We ran r2SCAN meta-GGA on cleavage through a sheet of interstitial He in the (111) plane of Cu in Fm-3m (4.52 He per nm² or 1 per 4 primitive cells of the plane, neutral cell, cut between atomic planes 2.06 Å apart, with He on the relaxed surface after cleaving) and found that its work function (of the face with He) is 4.81 eV.